Calculated properties

At the DFT-PBEsol level, the band of the bend of CH bonded to two C and Hf (mixed with the C-C stretch of CH bonded to two C and Hf; the highest in wavenumber of 6 such; 2 modes per cell) at the reacting site after the step O-Hf(C5H5)(NMe2)2* → O-HfH(C5H5)(NMe2)* + MeN=CH2 (earlier: HfCp(NMe2)3 binds at O-H and loses NMe2 as HNMe2) on (101) surface of α-cristobalite SiO2 with 4.9 Q³ silanols/nm² (computational cell 1.6 nm² in area) (remark: not checked against measurements; the product may have lower forms) shows an infrared intensity per cell for polarization perpendicular to the surface of 0.0 km/mol.
At the ωB97M(2) with measured sublimation enthalpies and rev-vdW-DF2's formation energy of the solid level, the reaction TiCl4(g) + 3/2 [AlCl3]2(g) + 13/2 H2(g) → Al3Ti(s) + 13 HCl(g) (remark: the same calculation in ωB97M-V missed its lab check) shows a ΔrH(298 K) of 13.82 eV.
According to transition-state theory on CCSD(T)//PBE0-D3(BJ), the gas-phase reaction WCp2H2 + H2O → WCp2H(OH) + H2 (remark: not checked against measurements; the barrier from the reactants' complex may be much higher) has a base-10 logarithm of the per-molecule reaction rate in s⁻¹ at 200 °C and p(co-reactant) = 100 Pa of -20.4, a base-10 logarithm of the per-molecule reaction rate in s⁻¹ at 300 °C and p(co-reactant) = 100 Pa of -16.4 and a base-10 logarithm of the per-molecule reaction rate in s⁻¹ at 400 °C and p(co-reactant) = 100 Pa of -13.5.
At the ωB97M-V//ωB97X-D3(BJ) level, the gas-phase dissociation CF3I⁻ → CF3 + I⁻ (remark: not checked against measurements) shows an energy of dissociation at 0 K of 0.54 eV.
At the DFT-r2SCAN level, the P63mc phase of ZnO incorporating 2.6×10²¹ Zr atoms per cm³ in place of 6.25% of its Zn atoms (neutral dopants arranged periodically, fixed undoped r2SCAN cell, without spin-orbit interaction) (remark: not checked against measurements) shows an EF − EC of 2.280 eV.
According to r²SCAN+SOC, B2Co2Y (space group I4/mmm) (r2SCAN-optimized geometry) has an average Fermi velocity of 5.49 ×10⁵ m/s.
At the optB88-vdW//rev-vdW-DF2 level, surface decomposition of SiBr2CH3* to SiBrCH3* + Br* on the Si termination of tetragonal-phase WSi2(112) (remark: not checked against measurements) shows an energy change of the surface reaction, each species adsorbed on its own of -0.35 eV.
According to PBE0-D3(BJ)//ωB97X-D3(BJ), the gas-phase dissociative electron attachment e⁻ + TaEtCl4 → TaCl4⁻ + C2H5 (remark: not checked against measurements; a ground state's spin is unsure) has a thermochemical threshold Eth(0 K) of 0.38 eV.